Relaxed structures from a DFT study of Ba on B's site in Al7BN8 (Cm)

They can include metastable forms and reference structures, such as a clean host or a free molecule. Learned potentials proposed many of the starting structures, and made any amorphous part.

A periodic cell (Al42B5BaN48, charge -1), relaxed in r2SCAN with forces of up to 0.16 eV/Å left:
96
Lattice="9.7657 0 0.0055 4.8829 -9.1373 0.0027 -0.0177 0 -10.5579" pbc="T T T"
Al 5.006 -0.001 -10.551
Al 5.019 -6.08 -10.54
N 12.92 -6.09 -10.545
N 8.037 -3.05 -10.547
Al 9.901 -3.061 -10.537
Al 0.037 -0.002 -10.541
N 3.115 -0.001 -10.493
N 10.431 -7.594 -9.728
Al 12.259 -7.587 -9.707
Al 7.407 -7.512 -9.747
Al 2.525 -1.629 -9.748
Al 7.375 -1.553 -9.709
N 5.546 -1.545 -9.731
N 5.508 -7.628 -9.608
Al 2.498 -4.626 -9.631
N 10.378 -4.598 -9.616
N 5.496 -4.541 -9.619
Al 7.382 -4.516 -9.627
N 10.392 -1.513 -9.606
N 8.205 -7.096 -8.164
N 3.322 -2.043 -8.163
Al 4.743 -7.544 -7.888
Al 9.985 -7.518 -7.924
Al 5.102 -1.623 -7.926
Al 9.626 -1.598 -7.886
N 12.634 -7.445 -7.84
N 3.031 -4.827 -7.781
Al 4.931 -4.587 -7.848
Al 9.815 -4.553 -7.845
N 7.916 -4.314 -7.777
N 7.75 -1.695 -7.844
Ba 2.467 0 -7.061
N 5.55 -6.131 -7.011
B 12.194 -6.089 -7.017
N 10.61 -6.03 -6.969
Al 7.402 -5.943 -7.028
Al 2.519 -3.198 -7.03
N 5.728 -3.111 -6.973
B 7.312 -3.052 -7.019
N 10.433 -3.009 -7.008
N 5.444 -0.002 -6.989
Al 7.462 -0.002 -6.965
N 9.736 -0.002 -7.015
N 12.781 -6.106 -5.386
N 7.898 -3.035 -5.389
Al 4.903 -6.113 -5.28
N 7.994 -6.113 -5.267
Al 9.881 -6.081 -5.251
Al 4.999 -3.059 -5.253
N 3.113 -3.029 -5.27
Al 9.787 -3.028 -5.277
Al 9.677 -0.002 -5.184
Al 5 -0.002 -5.136
N 7.829 -0.002 -5.14
N 3.212 -0.002 -4.715
N 5.495 -7.62 -4.354
Al 2.506 -4.554 -4.387
N 5.508 -4.611 -4.368
Al 7.389 -4.587 -4.384
N 10.39 -4.53 -4.364
N 10.379 -1.519 -4.352
N 10.412 -7.559 -4.306
Al 12.246 -7.596 -4.308
N 5.53 -1.581 -4.308
Al 7.364 -1.545 -4.31
Al 7.396 -7.551 -4.214
Al 2.514 -1.589 -4.218
Al 4.968 -7.625 -2.561
Al 9.84 -7.58 -2.554
N 7.936 -4.669 -2.559
Al 4.966 -4.568 -2.592
Al 9.848 -4.572 -2.589
N 3.054 -4.472 -2.562
Al 4.956 -1.56 -2.557
Al 9.853 -1.515 -2.558
N 12.826 -7.742 -2.486
N 7.945 -1.4 -2.488
N 7.927 -7.41 -2.414
N 3.043 -1.732 -2.418
N 5.71 -0.001 -1.752
N 5.708 -6.083 -1.738
B 7.369 -6.054 -1.712
N 10.445 -6.065 -1.706
Al 12.282 -6.083 -1.702
B 2.486 -3.088 -1.714
N 5.562 -3.074 -1.708
Al 7.399 -3.058 -1.704
N 10.591 -3.055 -1.736
N 0.694 -0.001 -1.71
Al 2.534 -0.002 -1.699
B 7.368 -0.002 -1.721
N 7.867 -5.999 -0.206
N 2.984 -3.142 -0.208
N 7.926 -0.002 -0.13
Al 9.765 -6.08 0.006
Al 4.882 -3.06 0.004

A periodic cell (Al42B5BaN48, charge +1), relaxed in r2SCAN with forces of up to 0.20 eV/Å left:
96
Lattice="9.7657 0 0.0055 4.8829 -9.1373 0.0027 -0.0177 0 -10.5579" pbc="T T T"
Al 4.903 -9.136 -10.534
Al 5.011 -6.08 -10.535
N 12.913 -6.109 -10.538
Al 9.895 -3.069 -10.536
N 8.037 -3.047 -10.534
N 3.111 -0.014 -10.473
Al 5.005 -0.002 -10.546
Al 2.506 -1.652 -9.818
N 10.397 -7.591 -9.692
Al 12.244 -7.596 -9.699
Al 7.377 -7.529 -9.738
N 5.549 -1.552 -9.727
Al 7.381 -1.542 -9.724
N 5.494 -7.632 -9.597
Al 2.496 -4.644 -9.644
N 10.38 -4.598 -9.608
N 5.494 -4.543 -9.61
Al 7.378 -4.514 -9.622
N 10.394 -1.515 -9.592
N 3.341 -2.136 -8.203
N 8.112 -7.206 -8.071
Al 4.763 -7.517 -7.881
Al 9.94 -7.529 -7.901
Al 5.161 -1.658 -7.937
Al 9.623 -1.606 -7.887
N 12.647 -7.479 -7.814
N 3.036 -4.858 -7.796
Al 4.939 -4.592 -7.846
Al 9.816 -4.556 -7.843
N 7.921 -4.332 -7.769
N 7.753 -1.655 -7.818
Ba 2.499 -0.233 -7.17
N 4.997 -9.111 -6.992
Al 12.231 -9.133 -6.951
N 5.536 -6.115 -6.989
B 12.188 -6.11 -6.982
Al 7.378 -5.951 -6.982
N 10.597 -6.048 -6.965
Al 2.5 -3.274 -7.004
N 5.738 -3.117 -6.961
B 7.323 -3.076 -6.969
N 10.434 -3.005 -7.004
N 5.397 -0.024 -6.997
N 12.761 -6.1 -5.388
N 7.888 -3.034 -5.384
Al 4.888 -6.101 -5.263
N 3.108 -3.021 -5.278
Al 9.776 -3.025 -5.264
N 12.735 -9.136 -5.178
N 7.989 -6.094 -5.242
Al 9.869 -6.075 -5.233
Al 4.997 -3.055 -5.239
Al 9.846 -9.127 -5.139
Al 14.589 -9.12 -5.143
N 8.018 -9.116 -4.819
Al 2.497 -4.55 -4.373
N 5.496 -4.601 -4.355
Al 7.378 -4.58 -4.359
N 10.386 -4.523 -4.359
N 5.478 -7.597 -4.329
N 10.398 -7.573 -4.309
Al 12.242 -7.601 -4.31
N 5.507 -1.551 -4.314
Al 7.357 -1.53 -4.313
N 10.371 -1.519 -4.344
Al 7.37 -7.527 -4.217
Al 2.491 -1.588 -4.221
Al 4.963 -4.568 -2.579
Al 9.843 -4.571 -2.581
N 3.048 -4.466 -2.557
N 12.813 -7.747 -2.491
Al 4.956 -7.621 -2.54
Al 9.84 -7.578 -2.546
N 7.932 -4.677 -2.537
Al 4.963 -1.555 -2.546
Al 9.841 -1.512 -2.548
N 7.934 -1.395 -2.494
N 7.926 -7.426 -2.415
N 3.047 -1.706 -2.429
Al 7.408 -9.131 -1.686
N 10.589 -9.132 -1.74
B 12.24 -9.134 -1.722
N 5.711 -6.084 -1.725
B 7.362 -6.058 -1.702
N 10.445 -6.065 -1.704
Al 12.28 -6.089 -1.699
B 2.476 -3.099 -1.732
N 5.566 -3.07 -1.712
Al 7.4 -3.056 -1.698
N 10.596 -3.05 -1.732
N 0.686 -0.001 -1.697
N 7.874 -6.014 -0.168
N 2.998 -3.161 -0.218
N 12.796 -9.135 -0.126
Al 9.77 -6.074 0
Al 4.896 -3.073 -0.008

A periodic cell (Al42B5BaN48, charge +3, atomic moments summing to 1.3 μB), relaxed in r2SCAN with forces of up to 0.27 eV/Å left:
96
Lattice="9.7657 0 0.0055 4.8829 -9.1373 0.0027 -0.0177 0 -10.5579" pbc="T T T"
Al 4.853 -9.087 -10.536
N 7.984 -9.134 -10.494
Al 9.869 -9.132 -10.505
Al 5.005 -6.065 -10.518
Al 9.736 -6.073 -10.547
N 12.908 -6.048 -10.54
Al 9.846 -3.077 -10.545
Al 4.863 -3.026 -10.545
Al 2.329 -1.529 -9.869
Al 7.422 -1.54 -9.781
N 10.397 -7.569 -9.694
Al 12.243 -7.538 -9.687
N 5.564 -1.541 -9.703
N 10.245 -1.497 -9.665
N 5.498 -7.614 -9.622
Al 7.388 -7.588 -9.628
Al 2.477 -4.597 -9.627
N 10.363 -4.585 -9.621
N 5.473 -4.518 -9.62
Al 7.346 -4.511 -9.62
N 2.685 -1.837 -8.092
Al 4.866 -7.53 -7.887
Al 9.948 -7.529 -7.91
N 8.095 -7.36 -7.949
N 12.753 -7.357 -7.854
Al 9.79 -4.562 -7.863
N 7.743 -1.659 -7.856
Al 9.689 -1.56 -7.88
Al 5.667 -1.525 -7.857
N 3.033 -4.738 -7.781
Al 4.942 -4.571 -7.848
N 7.911 -4.359 -7.774
N 3.826 -1.509 -7.667
B 12.201 -6.079 -7.058
N 4.969 -9.119 -6.95
N 10.598 -9.017 -7.006
Al 12.554 -9.032 -7.019
N 5.549 -6.091 -6.987
Al 7.379 -5.97 -7.015
N 10.602 -6.026 -6.984
B 7.334 -3.115 -6.984
N 10.318 -3.039 -6.977
Al 2.347 -3.267 -6.94
N 5.772 -3.135 -6.94
Ba 7.633 -8.988 -6.16
N 12.765 -6.098 -5.382
N 7.876 -2.997 -5.384
Al 4.862 -6.071 -5.304
Al 9.87 -6.064 -5.257
Al 4.97 -3.03 -5.265
Al 9.726 -3.033 -5.271
Al 10.623 -9.097 -5.233
N 7.964 -6.075 -5.218
N 3.066 -3.03 -5.243
N 12.625 -9.11 -5.101
Al 14.505 -9.117 -5.132
Al 2.492 -4.623 -4.37
N 5.488 -4.592 -4.352
Al 7.367 -4.477 -4.398
N 10.381 -4.508 -4.351
N 5.456 -7.594 -4.311
N 10.376 -7.564 -4.311
N 5.479 -1.514 -4.338
N 10.326 -1.501 -4.312
Al 12.265 -7.498 -4.237
Al 7.374 -1.583 -4.246
Al 7.106 -6.931 -3.855
Al 2.26 -2.051 -3.948
N 7.9 -4.698 -2.556
Al 9.822 -4.569 -2.578
Al 4.942 -4.54 -2.572
N 12.779 -7.701 -2.457
Al 4.879 -7.625 -2.492
Al 9.848 -7.582 -2.537
N 3.024 -4.42 -2.544
Al 4.96 -1.509 -2.55
Al 9.772 -1.484 -2.485
N 7.9 -1.406 -2.464
N 7.957 -7.461 -2.385
N 3.061 -1.626 -2.415
N 5.539 -9.118 -1.692
Al 7.375 -9.098 -1.663
N 10.578 -9.116 -1.723
B 12.184 -9.098 -1.666
N 5.714 -6.083 -1.749
N 10.416 -6.052 -1.705
Al 12.243 -6.043 -1.664
Al 7.349 -3.072 -1.695
N 5.522 -3.042 -1.717
N 10.591 -3.032 -1.748
B 7.348 -6.037 -1.597
B 2.457 -3.101 -1.65
N 2.963 -3.08 -0.163
N 12.76 -9.089 -0.143
N 7.848 -6.036 -0.126
N 8.021 -3.08 -0.01

A periodic cell (Al42B5BaN48, atomic moments summing to 0.7 μB), relaxed in r2SCAN with forces of up to 0.22 eV/Å left:
96
Lattice="9.7657 0 0.0055 4.8829 -9.1373 0.0027 -0.0177 0 -10.5579" pbc="T T T"
Al 4.924 -9.135 -10.539
Al 9.899 -9.136 -10.549
Al 5.026 -6.076 -10.54
N 12.927 -6.098 -10.539
Al 9.91 -3.067 -10.537
N 8.047 -3.046 -10.538
N 3.123 -0.006 -10.484
Al 2.529 -1.641 -9.784
N 10.43 -7.593 -9.712
Al 12.263 -7.595 -9.708
Al 7.408 -7.512 -9.747
N 5.56 -1.544 -9.727
Al 7.388 -1.542 -9.721
N 5.513 -7.628 -9.603
Al 2.507 -4.631 -9.635
N 10.388 -4.6 -9.612
N 5.506 -4.54 -9.614
Al 7.392 -4.519 -9.624
N 10.404 -1.511 -9.598
N 3.345 -2.089 -8.181
N 8.162 -7.147 -8.126
Al 4.759 -7.51 -7.894
Al 9.954 -7.513 -7.921
Al 5.134 -1.641 -7.933
Al 9.631 -1.614 -7.893
N 12.65 -7.474 -7.823
N 3.041 -4.846 -7.787
Al 4.942 -4.579 -7.848
Al 9.824 -4.56 -7.844
N 7.93 -4.314 -7.772
N 7.761 -1.659 -7.826
Ba 2.476 -0.112 -7.117
N 4.931 -9.12 -7.004
Al 12.24 -9.133 -6.957
N 5.553 -6.116 -7.002
B 12.2 -6.1 -6.991
N 10.616 -6.042 -6.966
Al 7.402 -5.947 -7.012
Al 2.521 -3.235 -7.017
N 5.747 -3.107 -6.966
B 7.329 -3.06 -6.985
N 10.444 -3.007 -7.006
N 5.407 -0.007 -6.996
N 12.782 -6.104 -5.387
N 7.905 -3.03 -5.388
Al 4.906 -6.102 -5.273
N 7.999 -6.101 -5.259
N 3.118 -3.028 -5.274
Al 9.791 -3.028 -5.27
N 12.738 -9.136 -5.174
Al 9.882 -6.08 -5.242
Al 5.006 -3.054 -5.246
Al 9.853 -9.135 -5.131
Al 14.587 -9.127 -5.144
N 8.055 -9.134 -4.779
Al 2.51 -4.554 -4.38
N 5.512 -4.603 -4.362
Al 7.392 -4.582 -4.375
N 10.396 -4.527 -4.363
N 5.494 -7.603 -4.342
N 10.415 -7.57 -4.311
Al 12.252 -7.598 -4.312
N 5.531 -1.564 -4.313
Al 7.37 -1.537 -4.315
N 10.383 -1.522 -4.347
Al 7.395 -7.547 -4.227
Al 2.516 -1.585 -4.222
Al 9.847 -7.577 -2.554
N 7.943 -4.669 -2.554
Al 4.972 -4.565 -2.586
Al 9.854 -4.571 -2.585
N 3.059 -4.471 -2.562
Al 4.967 -1.559 -2.555
Al 9.856 -1.513 -2.552
N 12.829 -7.746 -2.492
Al 4.972 -7.62 -2.55
N 7.948 -1.395 -2.494
N 7.934 -7.415 -2.423
N 3.051 -1.725 -2.424
Al 7.425 -9.135 -1.698
N 10.599 -9.136 -1.749
N 5.719 -6.081 -1.734
B 7.377 -6.053 -1.714
N 10.455 -6.065 -1.706
Al 12.291 -6.086 -1.7
B 2.492 -3.092 -1.725
N 5.573 -3.071 -1.708
Al 7.409 -3.056 -1.701
N 10.603 -3.053 -1.734
N 0.701 0.001 -1.706
B 7.371 0 -1.727
N 7.878 -6.003 -0.199
N 3 -3.151 -0.212
N 7.934 0 -0.135
Al 9.774 -6.079 0.003
Al 4.897 -3.064 0.002

A periodic cell (Al42B5BaN48, charge +2, atomic moments summing to 0.7 μB), relaxed in r2SCAN with forces of up to 0.20 eV/Å left:
96
Lattice="9.7657 0 0.0055 4.8829 -9.1373 0.0027 -0.0177 0 -10.5579" pbc="T T T"
Al 5.015 -6.081 -10.541
N 12.919 -6.11 -10.54
Al 9.898 -3.069 -10.538
N 8.037 -3.043 -10.542
Al 0.014 -0.008 -10.537
N 3.105 -0.007 -10.463
Al 4.997 -0.006 -10.546
Al 7.378 -7.516 -9.784
Al 2.499 -1.64 -9.78
N 10.406 -7.59 -9.71
Al 12.248 -7.603 -9.719
N 5.522 -1.559 -9.713
Al 7.363 -1.55 -9.722
N 5.502 -7.637 -9.597
Al 2.494 -4.649 -9.636
N 10.379 -4.601 -9.611
N 5.495 -4.548 -9.614
Al 7.376 -4.503 -9.634
N 10.386 -1.514 -9.594
N 8.164 -7.108 -8.133
N 3.28 -2.039 -8.133
Al 4.74 -7.505 -7.907
Al 9.998 -7.503 -7.921
Al 5.108 -1.65 -7.926
Al 9.619 -1.645 -7.905
N 12.634 -7.503 -7.818
N 3.037 -4.843 -7.782
Al 4.938 -4.6 -7.849
Al 9.825 -4.55 -7.845
N 7.925 -4.313 -7.781
N 7.746 -1.653 -7.821
Ba 2.499 -0.006 -7.11
N 5.545 -6.136 -6.999
B 12.197 -6.091 -6.979
N 10.608 -6.037 -6.963
Al 7.376 -5.901 -6.991
Al 2.497 -3.246 -6.998
N 5.724 -3.116 -6.967
B 7.312 -3.059 -6.983
N 10.428 -3.012 -6.996
N 0.062 -0.005 -7.004
N 5.363 -0.007 -6.999
Al 7.31 -0.01 -6.973
N 12.765 -6.113 -5.391
N 7.88 -3.04 -5.394
Al 4.889 -6.109 -5.271
N 7.992 -6.116 -5.26
N 3.109 -3.037 -5.264
Al 9.771 -3.041 -5.268
Al 9.878 -6.083 -5.236
Al 4.995 -3.069 -5.241
N 7.838 -0.007 -5.201
Al 5.036 -0.007 -5.148
Al 9.687 -0.006 -5.124
N 3.177 -0.007 -4.725
Al 2.5 -4.567 -4.37
N 5.503 -4.616 -4.363
Al 7.382 -4.585 -4.365
N 10.386 -4.534 -4.361
N 5.488 -7.62 -4.345
N 10.396 -7.587 -4.308
Al 12.245 -7.602 -4.31
N 5.513 -1.563 -4.312
Al 7.363 -1.55 -4.311
N 10.371 -1.53 -4.343
Al 7.358 -7.49 -4.185
Al 2.474 -1.663 -4.191
Al 4.967 -4.57 -2.585
Al 9.85 -4.581 -2.584
N 3.053 -4.464 -2.55
N 12.819 -7.753 -2.498
Al 4.958 -7.632 -2.54
Al 9.858 -7.589 -2.536
N 7.936 -4.69 -2.547
Al 4.974 -1.561 -2.539
Al 9.843 -1.519 -2.538
N 7.939 -1.401 -2.501
N 7.941 -7.445 -2.412
N 3.059 -1.701 -2.42
N 5.717 -6.092 -1.735
N 10.453 -6.072 -1.71
Al 12.286 -6.089 -1.702
B 7.36 -6.048 -1.713
B 2.474 -3.112 -1.713
N 5.57 -3.078 -1.712
Al 7.403 -3.064 -1.703
N 10.601 -3.059 -1.733
N 0.688 -0.006 -1.695
Al 2.523 -0.007 -1.673
N 5.712 -0.005 -1.739
B 7.361 -0.006 -1.722
N 7.879 -6.002 -0.188
N 2.994 -3.15 -0.197
N 7.908 -0.008 -0.134
Al 9.778 -6.07 -0.01
Al 4.893 -3.08 -0.013

A periodic cell (Al105B14BaN120, charge -1), relaxed in r2SCAN:
240
Lattice="9.7746 -9.1373 5.2844 -9.7746 -9.1373 -5.2844 4.8652 -9.1373 -10.5552" pbc="T T T"
N -1.598 -20.345 -13.452
N -1.598 -16.205 -13.452
Al -5.035 -16.648 -13.18
Al 0.031 -22.861 -13.126
Al 0.031 -13.688 -13.126
N 0.869 -21.371 -12.261
Ba -2.465 -18.274 -12.347
N 0.498 -18.274 -12.275
N -4.243 -15.239 -12.283
N 0.869 -15.178 -12.261
Al -2.39 -15.051 -12.295
N 3.002 -21.335 -10.666
N 3.002 -15.214 -10.666
N -1.929 -12.174 -10.664
Al -4.917 -15.241 -10.562
Al -0.038 -12.186 -10.559
N 3.119 -24.36 -10.54
Al 0.118 -21.317 -10.531
Al 4.886 -21.331 -10.54
N 3.095 -18.274 -10.537
N -1.776 -15.252 -10.543
Al 0.119 -15.232 -10.531
Al 4.886 -15.218 -10.54
N 3.119 -12.189 -10.54
Al 4.873 -9.137 -10.52
Al 0.059 -18.275 -10.408
N -1.714 -18.274 -9.988
N 0.561 -10.685 -9.653
Al 2.421 -10.712 -9.671
N 5.5 -25.901 -9.608
Al 2.475 -22.871 -9.641
N 5.503 -22.829 -9.622
N 0.67 -19.824 -9.601
Al 2.521 -19.787 -9.629
N 5.473 -19.817 -9.624
Al 2.521 -16.762 -9.629
N -4.302 -16.745 -9.64
N 0.67 -16.725 -9.601
N 5.473 -16.732 -9.624
N -4.284 -13.744 -9.648
Al -2.404 -13.736 -9.64
N 0.591 -13.676 -9.633
Al 2.475 -13.678 -9.641
N 5.503 -13.721 -9.622
N 5.5 -10.648 -9.608
Al -2.406 -16.678 -9.487
Al -4.82 -13.699 -7.866
Al 0.045 -13.73 -7.853
Al 4.74 -10.763 -7.895
Al -4.815 -10.67 -7.863
N 3.018 -22.936 -7.803
Al 4.936 -22.838 -7.85
N 7.894 -22.556 -7.766
N 7.906 -19.883 -7.79
Al 0.057 -19.819 -7.843
Al 4.939 -19.779 -7.841
Al 9.821 -19.801 -7.846
N 3.033 -19.664 -7.783
N 3.033 -16.885 -7.784
Al 4.94 -16.77 -7.841
Al 0.056 -16.73 -7.843
N 7.906 -16.666 -7.79
Al 9.821 -16.748 -7.846
N 7.894 -13.993 -7.766
N -1.862 -13.828 -7.796
Al 4.936 -13.712 -7.85
N 3.018 -13.613 -7.803
N 2.884 -10.912 -7.843
N -6.733 -10.778 -7.815
Al 0.095 -10.639 -7.849
N -1.837 -10.529 -7.796
N 2.884 -7.362 -7.843
N -1.866 -16.546 -7.684
N 0.646 -21.322 -6.972
Al 2.485 -21.307 -6.973
N 5.681 -21.304 -7.007
B 7.331 -21.278 -7.007
N 10.416 -21.312 -6.987
N 0.799 -18.275 -7.01
B 2.444 -18.274 -6.995
N 5.526 -18.275 -6.979
Al 7.361 -18.275 -6.964
N 10.582 -18.275 -7.001
B 7.331 -15.272 -7.007
N -4.085 -15.226 -7.002
B -2.436 -15.229 -6.953
N 0.646 -15.227 -6.972
Al 2.485 -15.242 -6.973
N 5.681 -15.245 -7.007
N 10.416 -15.237 -6.987
Al 7.384 -12.36 -7.01
B -7.307 -12.221 -7.033
N -4.227 -12.188 -7.013
Al -2.386 -12.178 -6.988
N 0.771 -12.211 -7.006
B 2.382 -12.201 -7.035
N 5.532 -12.172 -6.999
N -4.058 -9.137 -7.031
B -2.409 -9.137 -7.007
N 0.732 -9.137 -7.005
Al 2.659 -9.137 -6.973
N 4.796 -9.137 -7.033
N -6.782 -12.244 -5.536
N 2.967 -18.274 -5.398
N 12.738 -18.274 -5.365
N -1.923 -15.211 -5.351
N 7.845 -15.238 -5.38
N 2.954 -12.176 -5.396
N -1.843 -9.137 -5.434
N 2.954 -6.098 -5.396
N 3.129 -21.316 -5.251
Al 4.87 -18.274 -5.265
Al 9.858 -18.274 -5.255
Al -0.021 -15.228 -5.259
N 3.129 -15.233 -5.251
Al 9.736 -15.226 -5.274
Al -4.88 -12.176 -5.289
N -1.755 -12.203 -5.262
Al 0.105 -12.206 -5.253
Al 4.857 -12.17 -5.277
N 7.998 -12.159 -5.259
Al -4.72 -9.137 -5.267
Al 0.054 -9.137 -5.298
Al 0.105 -6.068 -5.253
Al 5.007 -21.319 -5.249
Al 0.116 -18.275 -5.248
N 7.993 -18.275 -5.244
Al 5.007 -15.23 -5.249
N -6.627 -9.137 -5.22
Al 4.775 -9.137 -5.173
N 2.94 -9.137 -5.127
Al -7.246 -10.761 -4.492
Al -7.246 -7.514 -4.492
Al 2.488 -19.826 -4.364
N 5.493 -19.773 -4.353
Al -2.397 -16.782 -4.351
N 5.493 -16.776 -4.353
Al 2.488 -16.723 -4.363
N 10.336 -16.726 -4.368
Al 12.196 -16.699 -4.387
N 0.611 -13.738 -4.35
Al 2.487 -13.734 -4.381
N 5.49 -13.668 -4.364
Al 7.37 -13.675 -4.357
N -4.171 -10.679 -4.429
Al -2.321 -10.676 -4.402
N 5.472 -10.666 -4.356
N -4.171 -7.596 -4.429
Al -2.321 -7.597 -4.402
Al 2.488 -4.54 -4.381
N 0.604 -19.819 -4.348
Al 7.376 -19.764 -4.346
Al 7.376 -16.785 -4.346
N 0.604 -16.73 -4.349
N -4.297 -13.675 -4.347
Al -2.41 -13.661 -4.346
N 10.365 -13.736 -4.349
N 0.548 -10.661 -4.333
Al 2.414 -10.663 -4.318
N 0.548 -7.613 -4.333
Al 2.414 -7.61 -4.318
N 0.611 -4.536 -4.35
Al 7.368 -10.733 -4.203
Al -4.694 -10.778 -2.662
Al -4.694 -7.496 -2.661
Al 0.076 -16.767 -2.568
Al 9.869 -16.772 -2.564
Al 4.96 -16.741 -2.579
N 3.035 -13.807 -2.554
Al 0.075 -13.694 -2.578
Al 4.954 -13.712 -2.582
Al 9.818 -13.682 -2.57
Al 0.038 -10.669 -2.553
Al 4.934 -10.651 -2.562
Al 0.038 -7.605 -2.553
Al 4.934 -7.622 -2.562
Al 0.076 -4.581 -2.578
N 3.035 -4.467 -2.554
N -1.843 -16.883 -2.508
N 7.937 -16.882 -2.511
N 3.041 -16.634 -2.531
N -1.833 -13.583 -2.516
N 7.912 -13.583 -2.513
N -1.875 -10.774 -2.511
N 3.023 -10.54 -2.496
N 3.023 -7.734 -2.496
N -1.876 -7.5 -2.511
N -1.833 -4.691 -2.516
N 7.909 -10.866 -2.399
B 12.157 -15.21 -1.751
N 0.666 -18.275 -1.687
Al 2.514 -18.274 -1.694
Al -2.384 -15.227 -1.708
N 0.818 -15.224 -1.743
B 2.467 -15.191 -1.749
N 5.548 -15.223 -1.729
Al 7.388 -15.233 -1.703
N 10.546 -15.2 -1.721
B -2.412 -12.219 -1.692
N 0.656 -12.182 -1.708
Al 2.497 -12.185 -1.694
N 5.689 -12.185 -1.718
B 7.338 -12.182 -1.669
Al -2.455 -9.137 -1.698
N 0.813 -9.137 -1.728
B 2.446 -9.137 -1.703
N 5.541 -9.137 -1.711
Al 7.387 -9.137 -1.689
B -2.412 -6.055 -1.692
N 0.656 -6.092 -1.708
Al 2.497 -6.088 -1.694
N 0.818 -3.05 -1.743
Al -2.384 -3.047 -1.708
N 2.992 -15.168 -0.252
N 7.852 -12.2 -0.067
N 2.978 -9.137 -0.113
Al 0.13 -15.221 0.017
Al 4.894 -15.236 -0.005
N 8.019 -15.208 0.023
N 3.129 -12.173 0.033
Al 5.004 -12.184 0.035
Al 9.754 -12.183 0.025
Al 0.115 -9.137 0.022
Al 4.879 -9.137 0.01
N 8.013 -9.137 0.044
N 3.129 -6.101 0.033
Al 5.004 -6.091 0.035
Al 0.131 -3.053 0.017
Al 2.524 -13.677 0.923
N 5.477 -13.736 0.937
Al 7.364 -13.75 0.938
Al 2.493 -10.683 0.925
N 5.495 -10.633 0.932
Al 7.377 -10.629 0.933
Al 2.493 -7.591 0.925
N 5.495 -7.641 0.931
Al 2.524 -4.598 0.923
Al 9.851 -10.645 2.717
N 7.932 -10.529 2.776
B 7.346 -9.137 3.573
